Calculated properties

Q: What does scalar-relativistic MP2 give for an isolated pair of neutral N and Nb atoms (lowest electronic state found, relative to the separate atoms) (remark: not checked against measurements; less sure, as one determinant describes the pair poorly)?
A: The pair potential V(r) at r = 0.8 Å is 112.6 eV.

Q: What does ωB97M-V//ωB97X-D3(BJ) give for formation of the O⁺ fragment ion from gaseous HNO⁺ by neutral loss of NH (remark: not checked against measurements; unsure, as CCSD(T) disagrees)?
A: The dissociation energy D_0 is 8.77 eV.

Q: What does optB88-vdW//rev-vdW-DF2 give for the reaction CH3C(CH2)OH* → CH3C(CH)OH* + H* on Al-terminated RuAl(100) (remark: not checked against measurements)?
A: The reaction energy with each species adsorbed separately is 0.33 eV.

Task: estimate the LAK on r²SCAN geometries result for an O atom (bonded to 2 Ga and 1 Zn; 3.74 Å from the defect) at interstitial H (charge -1; as a hydroxyl; nearest metals Ga at 2.5 Å, Ga at 2.5 Å, Zn at 2.6 Å, Zn at 2.7 Å and Ga at 3.1 Å) in Ga-Zn-O in the amorphous phase (Ga:Zn at. ratio 2:1) (remark: such values missed their lab check; a learned potential made the glass; metals trap two of the electrons, and in HSE06 such forms are almost never as stable as charge +1; includes a lasting rearrangement of the glass).
Answer: nuclear quadrupole coupling constant C_Q of ¹⁷O 5.62 MHz

Task: estimate the PBE0-D3(BJ)//ωB97X-D3(BJ) result for the gas-phase dissociative ionization e⁻ + IrMeCl2 → IrMeCl⁺ + Cl + 2 e⁻ (remark: not checked against measurements).
Answer: thermochemical onset at 0 K 12.24 eV

Task: estimate the ωB97X-D3(BJ) result for gaseous Al(NEtMe2)⁺ (singlet, cation of: (ethyldimethylamine)aluminium).
Answer: zero-point energy 4.136 eV

Task: estimate the transition-state theory on r²SCAN+rVV10 result for the reaction MoCl5 → MoCl4* + Cl* at a full inhibitor layer of butylphosphonic acid (bound by BuPO3H2 + OH* → PC4H10O3* + H2O; 3.3 per nm²) on amorphous HfO2 with 6.7 OH per nm² (1.19 nm² cell, gas at 10 Pa) (remark: not checked against measurements; an unconfirmed saddle; one patch of a glass that a learned potential made; with estimated vibrations).
Answer: log10 of the frequency factor for reaction of the adsorbed molecule in s⁻¹ at 400 °C 10.7 and log10 of the forward rate constant from the adsorbed state (s⁻¹) at 400 °C 3.8

Task: estimate the LAK on r²SCAN geometries result for an O atom (bonded to 1 In and 2 Ga; 3.66 Å from the defect) at an O vacancy holding one H (charge -1; as H on metal; the missing O was bonded to 1 In, 1 Ga and 1 Zn; nearest metals In at 2.2 Å, In at 2.6 Å, Ga at 3.3 Å, Zn at 3.6 Å and Ga at 3.8 Å) in amorphous In-Ga-Zn oxide (In:Ga:Zn = 2:1:1) (remark: such values missed their lab check; a learned potential made the glass; it may ionize in a larger cell; metals trap two of the electrons, and in HSE06 such forms are almost never as stable as charge +1; includes a lasting rearrangement of the glass).
Answer: nuclear quadrupole coupling constant C_Q of ¹⁷O 5.10 MHz

Task: estimate the one-shot HSE06 on r²SCAN+rVV10 orbitals and geometries result for a T-phase (P42/nmc) ZrO₂ (001) film with 4 layers of metal ions and vacuum on both sides (3.6 × 3.6 × 5.2 Å cell setting, bare surfaces, lateral lattice parameters relaxed, areas from the unrelaxed slab) (remark: not checked against measurements; the film left that phase as it relaxed, and what it became depends on the search; the k-mesh can miss a band edge).
Answer: IP (average of both sides) 9.18 eV, electron affinity referenced to the mean vacuum level of the two surfaces 3.39 eV and theoretical Eg (counting any surface states) 5.8 eV

Task: estimate the HSE06 result for Sn_Ta in orthorhombic tritantalum pentanitride (8f Wyckoff site, 6 N neighbours, mean distance 2.09 Å) (remark: not checked against measurements).
Answer: max. stable charge state q 3 e and lowest value of q among the stable charge states -1 e

Task: estimate the r2SCAN result for Pdᵢ in β-gallia (C2/m) (lowest-energy structure on the migration pathway) (remark: a rival form or path lies close; not checked against measurements).
Answer: relaxation volume in charge state +2 with the Fermi level at the valence band maximum 16.3 Å³ and ΔV_rel (q = +2, EF = EC) 30.7 Å³

Task: estimate the a collision-limit estimate on PBE0-D3(BJ) with Lindemann falloff result for the gas-phase reaction RhCl3 → RhCl2 + Cl (remark: not checked against measurements; a ground state's spin is unsure; the products need a change of spin).
Answer: upper bound on the rate constant as log10(k/s⁻¹), 300 °C, 100 Pa N₂ -5.7

Task: estimate the B3LYP-D4/C-PCM result for the aqueous oxidation of the Si-Ge bond of SiH-Ge at a corner of a ten-atom cage cut from silicon and capped with H, as on a (111) face, with Si elsewhere (a cluster model of SiGe) by HO2⁻ (explicit solvation by 3 extra waters, 1 molar etchant, oxidation in more than one elementary step) (remark: this method missed its lab check; ωB97M-V's barriers for Ge and SiGe are far above those from measured etch rates).
Answer: ΔG(lower → upper point) at T = 25 °C using the barrier-determining pair from ωB97M-V 58.5 kJ mol⁻¹

Task: estimate the CCSD(T)//PBE0-D3(BJ) result for the gas-phase reaction MgCp2(NMe3) → MgCp2 + NMe3 (remark: not checked against measurements).
Answer: bond dissociation enthalpy at 298 K 22.2 kJ mol⁻¹

Task: estimate the binary-encounter-Bethe (BEB) theory on Hartree-Fock orbitals with an ωB97M-V threshold result for gaseous MoF5Cl (name: chloropentafluoromolybdenum) (remark: not checked against measurements; Hartree-Fock's electronic state may differ from DFT's).
Answer: maximum of the total ionization cross section σ_ion(E) for electron collisions 10.3 Å² and electron energy at the ionization cross section maximum 112 eV

Q: What does r2SCAN give for the Al_Ge-Hᵢ complex in diamond-cubic germanium (at the experimental lattice parameters, charge state 0)?
A: The net atomic charge from Bader analysis for one Ge atom 4.3 Å from the center of the defect is -0.01 e, the ⟨q_Bader⟩ over 3 Ge atoms at 4.4 Å from the defect centre is 0.00 e, the net atomic charge from Bader analysis for one Ge atom 4.5 Å from the center of the defect is 0.00 e and the net atomic charge from Bader analysis for one Ge atom 5.8 Å from the center of the defect is 0.00 e.

Task: estimate the LAK on r²SCAN geometries result for an O atom (bonded to 2 Ga and 2 Zn; 2.99 Å from the defect) at an O vacancy (charge 0; the missing O was bonded to 2 In and 2 Zn; nearest metals In at 1.7 Å, In at 2.2 Å, Zn at 2.2 Å, Zn at 2.6 Å and In at 3.4 Å) in amorphous In-Ga-Zn-O (In:Ga:Zn = 4:2:3) (remark: such values missed their lab check; a learned potential made the glass).
Answer: nuclear quadrupole coupling constant C_Q of ¹⁷O 2.74 MHz

Task: estimate the HSE06//r²SCAN+rVV10 result for pristine MgO(100) after adsorption of 11.4 HCl/nm² (1.41 nm² slab cell) (remark: a rebuilt layer, which a real surface needn't reach).
Answer: HOMO level of the slab's upper half relative to vacuum -9.02 eV and E_LUMO − E_vac for the upper half of the slab -2.81 eV

Task: estimate the r²SCAN on HSE06 geometries result for v_N in disilicon dinitride oxide (Si₂N₂O) (Cmc2₁) (charge +2, spin 1/2, about C1 symmetry, nucleus: O with 2 Si at 1.59 to 1.67 Å, 3.64 Å from the atom with the most spin) (remark: this charge is never the stable one).
Answer: electric quadrupole interaction constant eQV_zz/h of O-17 -5.37 MHz and spin density integrated over the atom's Voronoi cell 0.037 electrons

Task: estimate the ωB97M-V//ωB97X-D3(BJ) result for gaseous MgH2 (name: magnesium dihydride) (remark: not checked against measurements; the ion is at best metastable).
Answer: adiabatic electron affinity -0.03 eV and vertical detachment energy (VDE) of the anion 0.46 eV

Q: What does PBE0-D3(BJ)/SMD//B3LYP-D4 give for the aqueous cleavage of the Si-O bond of Si(OSiH3)F2-OSiH3 (a cluster model of SiO2) by H3PO4 (3 further explicit waters, etchant at 1 mol/L, associative path) (remark: this method missed its lab check; the change with temperature is unreliable)?
A: The log10 of the Eyring rate constant per bond (s⁻¹) at 80 °C and 1 M etchant is 2.2 and the log10 of the Eyring rate constant per bond (s⁻¹) at 160 °C and 1 M etchant is 2.1.

Q: What does HSE06 give for Zn_Ga in indium gallium zinc oxide (InGaZnO₄) (P2/m) (spin-1 center with charge +1 and pseudo-Cs symmetry, Ga/Zn row-ordered model)?
A: The integrated spin density summed over all Ga sites is -0.02 electrons, the integrated spin density summed over all In sites is -0.01 electrons, the integrated spin density summed over all O sites is 1.99 electrons and the integrated spin density summed over all Zn sites is 0.04 electrons.

Task: estimate the r²SCAN+rVV10 result for the band of the bend of SiH bonded to Cl and two Si (mixed with the wag of SiH2 bonded to two Si; the lower in wavenumber of 2 such; one mode per cell) at the reacting site before the step Cl* + H* → HCl(g) (with one atom from each of two neighbouring top atoms that aren't dimerised (SiH-Cl and SiH-H); each site atom also has an outer H) on (2×1) Si(001) with H termination everywhere else (2.4 nm² per periodic cell) (remark: not checked against measurements; this method's intensities are noisy on Si and Ge, and weak ones by twofold or more).
Answer: out-of-plane IR intensity per cell 0.0 km/mol

Task: estimate the ωB97M-V//r²SCAN+rVV10 result for EtSH adsorbed on hydroxylated anatase TiO2(001), with 4.7 terminal OH per nm² (associative (non-dissociative) adsorption at 0.78 nm⁻²) (remark: not checked against measurements; the real surface's reconstruction is left out).
Answer: ΔE_ads (negative means binding) -0.64 eV